rhombohedral Zn2GaSbO6 (R3)
functional: DFT-r2SCAN
square root of the per-axis mean-square displacement (MSD) of Zn at 298 K: 0.079 angstrom
square root of the per-axis mean-square displacement (MSD) of Ga at 298 K: 0.063 angstrom
square root of the per-axis mean-square displacement (MSD) of Sb at 298 K: 0.053 angstrom
square root of the per-axis mean-square displacement (MSD) of O at 298 K: 0.073 angstrom

monoclinic Ge7Si9 (Pm)
functional: DFT-r2SCAN
square root of the per-axis mean-square displacement (MSD) of Ge at 298 K: 0.081 angstrom
square root of the per-axis mean-square displacement (MSD) of Si at 298 K: 0.080 angstrom

cubic Cu6TaNbSe8 (F-43m)
functional: DFT-r2SCAN
square root of the per-axis mean-square displacement (MSD) of Cu at 298 K: 0.120 angstrom
square root of the per-axis mean-square displacement (MSD) of Ta at 298 K: 0.081 angstrom
square root of the per-axis mean-square displacement (MSD) of Nb at 298 K: 0.081 angstrom
square root of the per-axis mean-square displacement (MSD) of Se at 298 K: 0.101 angstrom

orthorhombic U2O(PO4)2 (Cmce)
functional: r²SCAN+U
square root of the per-axis mean-square displacement (MSD) of U at 298 K: 0.071 angstrom
square root of the per-axis mean-square displacement (MSD) of P at 298 K: 0.076 angstrom
square root of the per-axis mean-square displacement (MSD) of O at 298 K: 0.121 angstrom